DFT results

r2SCAN, from the optical spectrum predicts that Mg13GeO12 (space group P63/mmc, hexagonal) has a plasma frequency of the Drude term of 3.27 eV.
r2SCAN, from the optical spectrum gives Sc21Zr6N26 (space group R-3m, rhombohedral) a plasma frequency of the Drude term of 3.77 eV.
r2SCAN, from the optical spectrum gives LiCa2NiN2 (space group Pmmm) (wavelength: 5000, thickness: 10) a plasma frequency of the Drude term of 2.79 eV.
r2SCAN, from the optical spectrum gives Sr7LaPt2 (space group Cmmm, orthorhombic) a plasma frequency of the Drude term of 2.43 eV.
r2SCAN, from the optical spectrum gives Pd2CuZn2Al (space group P212121, orthorhombic) a plasma frequency of the Drude term of 4.04 eV.
PBEsol, from the optical spectrum gives PbLuMn2Te8 (space group P4mm, tetragonal) (wavelength: 633, thickness: 10) a plasma frequency of the Drude term of 4.72 eV.
r2SCAN, from the optical spectrum gives Cs3Ge (space group I-43m, cubic) (wavelength: 555, thickness: 200) a plasma frequency of the Drude term of 1.53 eV.
r2SCAN+rVV10, from the optical spectrum gives Ni2Rh2Ir (space group C2/m) a plasma frequency of the Drude term of 5.43 eV.
r2SCAN, from the optical spectrum predicts that CuAl4 (space group I4/mmm, tetragonal) has a plasma frequency of the Drude term of 9.35 eV.
r2SCAN, from the optical spectrum gives Ca8Mg2NiPt (space group P422, tetragonal) a plasma frequency of the Drude term of 3.82 eV.
r2SCAN, from the optical spectrum gives Ag6NiGe2O6 (space group P-31m, trigonal) a plasma frequency of the Drude term of 4.59 eV.
r2SCAN, from the optical spectrum predicts that CaNd2B15H2 (space group I4/mmm) has a plasma frequency of the Drude term of 4.02 eV.
r2SCAN, from the optical spectrum predicts that Rb6K6WO6 (space group R-3, rhombohedral) has a plasma frequency of the Drude term of 2.02 eV.
r2SCAN+rVV10, from the optical spectrum gives BiTe (space group Fm-3m, cubic) a plasma frequency of the Drude term of 10.19 eV.
r2SCAN, from the optical spectrum predicts that Tb2PS (space group R-3m, rhombohedral) has a plasma frequency of the Drude term of 5.29 eV.
r2SCAN, from the optical spectrum predicts that Mg4Hf11N16 (space group I4/mmm, tetragonal) has a plasma frequency of the Drude term of 4.71 eV.